1. ordered Mg0.5Cd0.5Te [P-4m2]: DFT (r2SCAN) bulk modulus 39 GPa
2. Mn6Co5Ga [Cmmm]: DFT (r2SCAN) bulk modulus 152 GPa
3. CoTiO3 [R-3]: DFT (r2SCAN) bulk modulus 197 GPa
4. RhCu8 [I4/mmm]: DFT (r2SCAN) bulk modulus 175 GPa